{"formula": "hexagonal Ga₃Ta₂Zr₃", "sg": "P6₃/mcm, hexagonal", "xc": "r2SCAN+rVV10", "total magnetic moment per atom [μB per atom]": 0.00}
{"formula": "orthorhombic potassium tritelluride", "sg": "Cmc2₁, orthorhombic", "xc": "r2SCAN+rVV10", "formation energy per atom [eV atom⁻¹]": -0.85}
{"formula": "monoclinic Ba₂Cl₂HgO₂", "sg": "C2/m, monoclinic", "xc": "DFT-r2SCAN", "effective mass of electrons [m0]": 0.69}
{"formula": "cubic CPd₃₂", "sg": "Pm3̄m, cubic", "case": "spin-restricted", "xc": "DFT-r2SCAN", "formation energy per atom [eV atom⁻¹]": 0.03}
{"formula": "orthorhombic B₂C₆Ca", "sg": "Fmm2, orthorhombic", "case": "(010) slab", "xc": "DFT-r2SCAN", "remark": "on (010), with the saddle 0.10 eV below the gas", "r²SCAN barrier height Eb for dissociative chemisorption of gaseous H₂ [eV]": 0}
{"formula": "orthorhombic MgO₅Te₂", "sg": "Pbcn, orthorhombic", "xc": "HSEsol", "formation energy per atom [eV atom⁻¹]": -1.54}
{"formula": "cubic HfRu₂Ti", "sg": "Fm3̄m, cubic", "xc": "DFT-r2SCAN", "G [GPa]": 108, "modulus of elasticity [GPa]": 277}
{"formula": "triclinic Hg₃Mg₈PbSe₁₂", "sg": "P1, triclinic", "xc": "HSEsol", "calculated energy gap [eV]": 1.52}
{"formula": "triclinic O₅SiV₂", "sg": "P1̄, triclinic", "xc": "DFT-r2SCAN", "bulk modulus K [GPa]": 159}
{"formula": "hexagonal Al₉Ni₂Sr", "sg": "P6/mmm, hexagonal", "case": "(101̄0) slab, spin-restricted", "xc": "DFT-r2SCAN", "surface energy σ [J/m²]": 1.08}
{"formula": "cubic GaMo₄Se₄Te₄", "sg": "F4̄3m, cubic", "xc": "r2SCAN+rVV10", "calculated lowest direct bandgap [eV]": 0.39}
{"formula": "orthorhombic HgS₂Tb₄", "sg": "Cmcm, orthorhombic", "xc": "DFT-r2SCAN", "remark": "4f levels left out", "calculated energy gap [eV]": 0.00}
{"formula": "triclinic Mg₁₆PoS₈Se₁₅Zn₈", "sg": "P1, triclinic", "xc": "r2SCANh", "total magnetic moment per atom [μB per atom]": 0.00}
{"formula": "triclinic CuGdO₈W₂", "sg": "P1̄, triclinic", "xc": "r2SCAN+U", "mass per unit volume [g/cm3]": 7.86, "E_hull (compound itself excluded from the hull) [meV per atom]": 11}
{"formula": "TiRe3", "sg": "Immm", "xc": "DFT-r2SCAN", "mean energy for a set of vacant lattice sites [eV]": 2.43}
{"formula": "orthorhombic As₃H₃O₉Sc₂", "sg": "Pnma, orthorhombic", "xc": "DD-RSH-CAM with spin-orbit coupling", "calculated energy gap [eV]": 7.96}
{"formula": "Th5Ge3", "sg": "P63/mcm", "case": "(0001) surface", "xc": "r2SCAN+rVV10", "vacuum work function [eV]": 3.01}
{"formula": "tetragonal KLiMgTe₂", "sg": "I4̄m2, tetragonal", "xc": "DFT-r2SCAN", "formation energy per atom [eV atom⁻¹]": -1.22}
{"formula": "Zn2Ni3SbO8", "sg": "R-3m", "xc": "DFT-r2SCAN", "mass per unit volume [g/cm3]": 6.20, "E_hull (compound itself excluded from the hull) [meV per atom]": -22, "cohesive energy of the solid [eV atom⁻¹]": 4.45, "total DOS at the Fermi energy [per eV per atom]": 0.20}
{"formula": "Ag2ZnSiTe4", "sg": "I-42m", "case": "(001) surface", "xc": "RPBE", "remark": "relaxed again to a volume 9% larger than its try's", "DFT-RPBE adsorption energy E_ads of H [eV]": 0.89}
{"formula": "rhombohedral GaInO₆Zn₃", "sg": "R3m, rhombohedral", "xc": "DFT-HSE06", "formation energy per atom [eV atom⁻¹]": -1.66}
{"formula": "orthorhombic AuHfNi", "sg": "Pnma, orthorhombic", "case": "(112) slab, spin-restricted", "xc": "DFT-r2SCAN", "vacuum work function [eV]": 4.36}
{"formula": "triclinic Mo₇O₅₆P₁₆Sc", "sg": "P1̄, triclinic", "xc": "r2SCAN+U", "remark": "the magnetic order is undecided", "total magnetic moment per atom [μB per atom]": 0.16}
{"formula": "La2SiO5", "sg": "P21/c", "xc": "DFT-HSE06", "calculated lowest direct bandgap [eV]": 6.36}